According to r2SCAN+rVV10, the band of the scissor of AsH2 bonded to Si (one mode per cell) at the reacting site after the step AsH3(g) → AsH2* + H* (at the two atoms of one dimer (bare Si and bare Ge)) on clean Si(001)-2×1 (2.4 nm² cell) (remark: not checked against measurements; this method's intensities are noisy on Si and Ge, and weak ones by twofold or more; the product may have lower forms) has a surface-normal component of the infrared intensity per cell of 0.7 km/mol.
According to PBEsol, the band of the O-H stretch of OH bonded to Si (3 modes per cell) at the reacting site before the step O-H* + SiPh(OMe)3 → O-SiPh(OMe)2* + MeOH on α-cristobalite SiO2(101) with a single-silanol density of 4.9 nm⁻² (1.6 nm² cell) (remark: not checked against measurements) has a surface-normal component of the infrared intensity per cell of 4.4 km/mol.
At the r2SCAN+rVV10 level, the band of the umbrella of CH3 bonded to C (one mode per cell) at the reacting site after the step O-H* + ZnEt2 → O-ZnEt* + C2H6 on hydroxylated monoclinic HfO2(-111) with terminal and bridging OH densities of 2.3 and 2.3 nm⁻² respectively (1.3 nm² cell) (remark: not checked against measurements; the product may have lower forms) shows a surface-normal component of the infrared intensity per cell of 0.0 km/mol.